optB88-vdW run on Sr2AuZn4Ge3 (C222) finished: density of states within about 0.4 eV of the Fermi energy = 0.331 states/eV per atom
HSEsol run on TaPd3, (10-10) film, about 14 Å thick ({10-10} on the underlying hexagonal axes) finished: density of states within about 0.2 eV of the Fermi energy = 0.434 states/eV per atom
B3LYP run on Rb2OsF2Cl4 (C2/m) (remark: doubtful) finished: computed largest eigenvalue gap in the neighborhood of the Fermi level = 2.357 eV
PBEsol+SOC run on (0001) MgCoO3 surface (R-3), slab thickness = 9.0 Å finished: maximum local spin moment = 0.681 Bohr magnetons, magnitude of the largest atomic orbital magnetic moment = 0.054 Bohr magnetons
PBEsol run on Si6C5Ge (Pm), B(C) (site 3 of 5), 1 of 10 replaced finished: substitutional energy = 0.34 eV
PBEsol run on Ti4CuBi2 (C2/c), Ti(Bi)×, 28-atom supercell, referenced to the pure elements finished: defect formation enthalpy ΔH_f = 1.61 eV
SG4 run on (110) BeCd2O3 surface (Cmc2_1), slab thickness = 15.0 Å (remark: doubtful: it includes the strain energy of another functional's geometry) finished: specific surface energy = 1.74 J/m^2
PBEsol run on Hf4RuZn3 (P4/mmm) finished: C33 = 171.5 GPa, C44 = 80.72 GPa, polycrystalline Poisson's ratio ν (Hill average) = 0.318, v_L (polycrystal) = 4.260 km s⁻¹, transverse wave speed c_T in a polycrystalline solid = 2.199 km s⁻¹, Θ_D (elastic) = 284.5 K
HISS run on Sc3RhAu2 (P4/mmm), V(Sc)× (next to 4 Au, 4 Rh and 6 Sc), 24 atoms per supercell finished: density of states within about 0.4 eV of the Fermi energy = 0.484 states/eV per atom
HSE06 run on Sr8RhAu2 (C2/m), Pt(Au), 1 of 6 replaced finished: density of states within about 0.4 eV of the Fermi energy = 0.550 states/eV per atom
LDA run on MgV2Cl6 (C2/m), 2D sheet, N = 2 layers (remark: not the ground state) finished: ionisation energy = 4.62 eV
HSE06 run on Pd13B2 (P-1), C(B), 1 of 4 replaced finished: substitutional energy = 1.68 eV
r2SCAN run on (110) MnFe2Ni2 surface (P4/mmm), slab thickness = 5.2 Å finished: nearest-neighbor distance averaged over all atoms = 2.443 angstrom, height difference between the highest and lowest nuclei in the film = 4.226 angstrom, shortest interatomic distance = 2.354 angstrom
r2SCAN run on VPt3S4Se4 (Pm), sheet, 2 layers finished: net magnetization = 0.08 μB/atom
LDA run on N2S3Cl2 (P2_1), 2D sheet, 1 layer thick finished: CBM effective mass = 0.90 m₀
r2SCAN+rVV10 run on (001) Ni2PtF8 surface (C2/m), slab thickness = 8.3 Å (remark: not the ground state) finished: maximum local spin moment = 1.735 Bohr magnetons
PBEsol run on Ti2Fe (I4/mmm) finished: C13 = 102.9 GPa, C33 = 263.8 GPa, C44 = 59.95 GPa, polycrystalline Poisson's ratio ν (Hill average) = 0.315, v_L (polycrystal) = 6.474 km s⁻¹, transverse wave speed c_T in a polycrystalline solid = 3.363 km s⁻¹
PBEsol run on Y3AuAl3Si2 (P31m), V(Al)×, 54-atom supercell, referenced to the pure elements finished: defect formation enthalpy ΔH_f = 0.98 eV
HSE06 run on (0001) YF3 surface (P-3c1), slab thickness = 3.5 Å finished: computed band gap = 8.36 eV
PET-OMat-S (machine-learned potential) run on ordered PbS0.2Te0.8 (C2/m) finished: atomic volume = 33.7 Å³ per atom
rVV10 run on ZrTaSeTe3 (P3m1), V(Te)× (site 1 of 3), 24-atom supercell, referenced to the pure elements finished: defect formation enthalpy ΔH_f = 1.61 eV
r2SCAN run on LaScZn8Ga4 (C2/m) finished: atomic volume = 17.1 Å³ per atom
HSE06 run on KTaO3 (Pm-3m) finished: computed largest eigenvalue gap in the neighborhood of the Fermi level = 3.565 eV, computed energy gap between occupied and unoccupied states = 3.565 eV [measured: band gap 3.4 eV]
PBEsol run on Ti2Ir3Rh3 (P-6m2), Ta(Ti) (site 2 of 2), 1 of 6 replaced finished: substitutional energy = 0.07 eV